{"formula": "(110)-oriented Heusler GdCu2In surface", "case": "9.3 Å thick film", "xc": "LDA", "net moment [μB/atom]": 1.78}
{"formula": "NbIr2Rh", "sg": "#123", "case": "Ir_Nb^×, 32-atom supercell, referenced to the pure elements", "xc": "mBEEF", "remark": "doubtful: it includes the strain energy of another functional's geometry", "defect formation energy [eV]": 3.91}
{"formula": "(100)-oriented Sc3SiSe surface", "sg": "#11", "case": "14.9 Å thick film", "xc": "HSE12", "theoretical band gap [eV]": 0.00}
{"formula": "Mn3Al10", "sg": "#194", "xc": "r²SCAN", "lattice constant a [Å]": 7.502, "lattice constant c [Å]": 7.838, "lab value": "a = 7.543, c = 7.898 Å"}